Simulation summary

glassy GeS<sub>2</sub>, one triplet O2 molecule, at one cell's bottleneck, centred 2.51 Å from the nearest atom of the undisturbed glass, closest contact O to S 3.06 Å / transition-state theory on r2SCAN+rVV10 (remark: not checked against measurements; a learned potential made the glass; the search can miss sites where the gas takes an electron or reacts; uncertain by an order of magnitude or more; a real film may be far more permeable) / log10 of that cell's dilute-gas permeability in mol/(m s Pa) at 25 °C: -20.3 / log10 of that cell's dilute-gas permeability in mol/(m s Pa) at 200 °C: -18.2 / log10 of that cell's dilute-gas permeability in mol/(m s Pa) at 400 °C: -17.1
x = 1.5 composition of a-SiOₓ modeled by Si<sub>44</sub>O<sub>66</sub>, one N2 molecule / transition-state theory on r2SCAN+rVV10 (remark: not checked against measurements; the glass is a bond-switching model; uncertain by an order of magnitude or more; a real film may be far more permeable; in some cells the top is approximate, as no saddle converged) / dilute-gas permeability at 25 °C (log10 of the value in mol/(m s Pa), median of 5 cells): -32.1 / dilute-gas permeability at 200 °C (log10 of the value in mol/(m s Pa), median of 5 cells): -25.9 / dilute-gas permeability at 400 °C (log10 of the value in mol/(m s Pa), median of 5 cells): -22.7 / dilute-gas permeability at 900 °C (log10 of the value in mol/(m s Pa), median of 5 cells): -19.4
glassy CaMgSi<sub>2</sub>O<sub>6</sub>, one N2 molecule / transition-state theory on PBE0-D3(BJ) on r2SCAN+rVV10 geometries (remark: not checked against measurements; a learned potential made the glass; uncertain by an order of magnitude or more; a real film may be far more permeable; in some cells a lower path may be missing) / dilute-gas permeability at 25 °C (log10 of the value in mol/(m s Pa), median of 5 cells): -50.4 / dilute-gas permeability at 200 °C (log10 of the value in mol/(m s Pa), median of 5 cells): -37.5 / dilute-gas permeability at 400 °C (log10 of the value in mol/(m s Pa), median of 5 cells): -30.8 / dilute-gas permeability at 900 °C (log10 of the value in mol/(m s Pa), median of 5 cells): -24.0
glassy TiSi<sub>2</sub>O<sub>6</sub>, one Ne atom, at one cell's bottleneck, in a ring of 3 Ti, 4 Si and 7 O atoms, centred 2.22 Å from the nearest atom of the undisturbed glass, closest contact Ne to O 2.40 Å / transition-state theory on r2SCAN+rVV10 (remark: not checked against measurements; a learned potential made the glass; uncertain by an order of magnitude or more; a real film may be far more permeable) / log10 of that cell's dilute-gas permeability in mol/(m s Pa) at 25 °C: -20.5 / log10 of that cell's dilute-gas permeability in mol/(m s Pa) at 200 °C: -18.0 / log10 of that cell's dilute-gas permeability in mol/(m s Pa) at 400 °C: -16.6 / log10 of that cell's dilute-gas permeability in mol/(m s Pa) at 900 °C: -15.3
amorphous Hf2Si2O5N2, one H2O molecule / transition-state theory on r2SCAN+rVV10 (remark: not checked against measurements; a learned potential made the glass; for the intact gas, which may also react with the glass; may be too low, as a cell with no path isn't counted; uncertain by an order of magnitude or more; a real film may be far more permeable; in some cells the gas reacts beyond the saddle, or a lower path may be missing) / dilute-gas permeability at 200 °C (log10 of the value in mol/(m s Pa), median of 4 cells): -36.0 / dilute-gas permeability at 400 °C (log10 of the value in mol/(m s Pa), median of 4 cells): -30.2 / dilute-gas permeability at 900 °C (log10 of the value in mol/(m s Pa), median of 4 cells): -24.2
bond-switching model of amorphous SiO<sub>2</sub> at normal density, one NO molecule, at one cell's bottleneck, in a ring of 7 Si and 7 O atoms, centred 2.3 Å from the nearest atom of the undisturbed glass, closest contact N to O 2.52 Å / transition-state theory on r2SCAN+rVV10 (remark: not checked against measurements; the glass is a bond-switching model; the search can miss sites where the gas takes an electron or reacts; uncertain by an order of magnitude or more; a real film may be far more permeable) / log10 of that cell's dilute-gas permeability in mol/(m s Pa) at 25 °C: -28.2 / log10 of that cell's dilute-gas permeability in mol/(m s Pa) at 200 °C: -23.6 / log10 of that cell's dilute-gas permeability in mol/(m s Pa) at 400 °C: -21.2 / log10 of that cell's dilute-gas permeability in mol/(m s Pa) at 900 °C: -18.7
glassy Sc<sub>2</sub>O<sub>3</sub>, one Ar atom / transition-state theory on rev-vdW-DF2 on r2SCAN+rVV10 geometries (remark: not checked against measurements; a learned potential made the glass; uncertain by an order of magnitude or more; a real film may be far more permeable; in some cells a lower path may be missing, or what the saddle joins is unconfirmed, or the top is approximate, as no saddle converged, or the gas only turns or shifts at the saddle) / dilute-gas permeability at 25 °C (log10 of the value in mol/(m s Pa), median of 5 cells): -97.2 / dilute-gas permeability at 200 °C (log10 of the value in mol/(m s Pa), median of 5 cells): -66.6 / dilute-gas permeability at 400 °C (log10 of the value in mol/(m s Pa), median of 5 cells): -51.1
glassy HfAl<sub>2</sub>O<sub>5</sub>, one triplet O2 molecule, at one cell's bottleneck, in a ring of 4 Al, 1 Hf and 5 O atoms, centred 1.74 Å from the nearest atom of the undisturbed glass, closest contact O to O 2.27 Å / transition-state theory on r2SCAN+rVV10 (remark: not checked against measurements; a learned potential made the glass; the search can miss sites where the gas takes an electron or reacts; for the intact gas, which may also react with the glass; uncertain by an order of magnitude or more; a real film may be far more permeable) / log10 of that cell's dilute-gas permeability in mol/(m s Pa) at 25 °C: -69.4 / log10 of that cell's dilute-gas permeability in mol/(m s Pa) at 200 °C: -49.7 / log10 of that cell's dilute-gas permeability in mol/(m s Pa) at 400 °C: -39.6
glassy Ga<sub>2</sub>O<sub>3</sub>, one triplet O2 molecule, at one cell's bottleneck, in a ring of 5 Ga and 5 O atoms, centred 1.66 Å from the nearest atom of the undisturbed glass, closest contact O to Ga 2.28 Å / transition-state theory on r2SCAN+rVV10 (remark: not checked against measurements; a learned potential made the glass; bonds of the glass change; the search can miss sites where the gas takes an electron or reacts; a lower path may be missing; uncertain by an order of magnitude or more; a real film may be far more permeable) / log10 of that cell's dilute-gas permeability in mol/(m s Pa) at 25 °C: -66.0 / log10 of that cell's dilute-gas permeability in mol/(m s Pa) at 200 °C: -47.4 / log10 of that cell's dilute-gas permeability in mol/(m s Pa) at 400 °C: -37.9
glassy La<sub>2</sub>Si<sub>2</sub>O<sub>7</sub>, one He atom / transition-state theory on rev-vdW-DF2 on r2SCAN+rVV10 geometries (remark: not checked against measurements; a learned potential made the glass; uncertain by an order of magnitude or more; a real film may be far more permeable) / dilute-gas permeability at 25 °C (log10 of the value in mol/(m s Pa), median of 5 cells): -30.4 / dilute-gas permeability at 200 °C (log10 of the value in mol/(m s Pa), median of 5 cells): -23.9 / dilute-gas permeability at 400 °C (log10 of the value in mol/(m s Pa), median of 5 cells): -20.7 / dilute-gas permeability at 900 °C (log10 of the value in mol/(m s Pa), median of 5 cells): -17.5
a-SiBCN (8 at.% H, Si<sub>28</sub>B<sub>24</sub>N<sub>54</sub>C<sub>8</sub>H<sub>10</sub> supercell), one Xe atom / transition-state theory on r2SCAN+rVV10 (remark: not checked against measurements; the glass is a bond-switching model; uncertain by an order of magnitude or more; a real film may be far more permeable; in some cells what the saddle joins is unconfirmed, or a structure isn't fully relaxed, or the barrier is only a lower bound for its path, or one of the path's saddles is unconfirmed, so the barrier may be too low) / dilute-gas permeability at 25 °C (log10 of the value in mol/(m s Pa), median of 5 cells): -71.2 / dilute-gas permeability at 200 °C (log10 of the value in mol/(m s Pa), median of 5 cells): -50.2 / dilute-gas permeability at 400 °C (log10 of the value in mol/(m s Pa), median of 5 cells): -39.6
x = 1.75 composition of a-SiOₓ modeled by Si<sub>40</sub>O<sub>70</sub>, one triplet O2 molecule, at one cell's bottleneck, in a ring of 7 Si and 6 O atoms, centred 2.34 Å from the nearest atom of the undisturbed glass, closest contact O to O 2.63 Å / transition-state theory on r2SCAN+rVV10 (remark: not checked against measurements; the glass is a bond-switching model; the search can miss sites where the gas takes an electron or reacts; may hold only below about 10^5 Pa; uncertain by an order of magnitude or more; a real film may be far more permeable) / log10 of that cell's dilute-gas permeability in mol/(m s Pa) at 25 °C: -19.4
glassy Nb<sub>2</sub>O<sub>5</sub>, one Kr atom / transition-state theory on PBE0-D3(BJ) on r2SCAN+rVV10 geometries (remark: not checked against measurements; a learned potential made the glass; uncertain by an order of magnitude or more; a real film may be far more permeable; in some cells one of the path's saddles is unconfirmed, so the barrier may be too low, or the gas only turns or shifts at the saddle) / dilute-gas permeability at 25 °C (log10 of the value in mol/(m s Pa), median of 5 cells): -66.8 / dilute-gas permeability at 200 °C (log10 of the value in mol/(m s Pa), median of 5 cells): -47.4 / dilute-gas permeability at 400 °C (log10 of the value in mol/(m s Pa), median of 5 cells): -37.6
glassy GeO<sub>2</sub>, one H2 molecule, at one cell's bottleneck, in a ring of 7 Ge and 7 O atoms, centred 2.31 Å from the nearest atom of the undisturbed glass, closest contact H to O 2.49 Å / transition-state theory on r2SCAN+rVV10 (remark: not checked against measurements; a learned potential made the glass; one of the path's saddles is unconfirmed, so the barrier may be too low; uncertain by an order of magnitude or more; a real film may be far more permeable) / log10 of that cell's dilute-gas permeability in mol/(m s Pa) at 25 °C: -16.3 / log10 of that cell's dilute-gas permeability in mol/(m s Pa) at 200 °C: -15.0 / log10 of that cell's dilute-gas permeability in mol/(m s Pa) at 400 °C: -14.3
glassy MgSiO<sub>3</sub>, one triplet O2 molecule, at one cell's bottleneck, in a ring of 4 Mg, 2 Si and 6 O atoms, centred 1.98 Å from the nearest atom of the undisturbed glass, closest contact O to Mg 2.11 Å / transition-state theory on r2SCAN+rVV10 (remark: not checked against measurements; a learned potential made the glass; bonds of the glass change; the search can miss sites where the gas takes an electron or reacts; counted from a lower form of the glass; the gas is partly an ion, which semilocal DFT favours; uncertain by an order of magnitude or more; a real film may be far more permeable) / log10 of that cell's dilute-gas permeability in mol/(m s Pa) at 25 °C: -51.1 / log10 of that cell's dilute-gas permeability in mol/(m s Pa) at 200 °C: -38.1 / log10 of that cell's dilute-gas permeability in mol/(m s Pa) at 400 °C: -31.4 / log10 of that cell's dilute-gas permeability in mol/(m s Pa) at 900 °C: -24.6
glassy Y<sub>2</sub>Si<sub>2</sub>O<sub>7</sub>, one H2 molecule, at one cell's bottleneck, in a ring of 3 Y, 3 Si and 6 O atoms, centred 1.97 Å from the nearest atom of the undisturbed glass, closest contact H to O 1.90 Å / transition-state theory on r2SCAN+rVV10 (remark: not checked against measurements; a learned potential made the glass; uncertain by an order of magnitude or more; a real film may be far more permeable) / log10 of that cell's dilute-gas permeability in mol/(m s Pa) at 25 °C: -30.0 / log10 of that cell's dilute-gas permeability in mol/(m s Pa) at 200 °C: -23.9 / log10 of that cell's dilute-gas permeability in mol/(m s Pa) at 400 °C: -20.8 / log10 of that cell's dilute-gas permeability in mol/(m s Pa) at 900 °C: -17.6